* Y2BeO4 (space group I4/mmm): r2SCAN density 5.75 g cm⁻³, formation energy with respect to competing phases 164 meV per atom, E_coh 6.80 eV atom⁻¹
* V2CS2 (space group R-3m): r2SCAN shear elastic modulus 35 GPa, elastic modulus (E) 87 GPa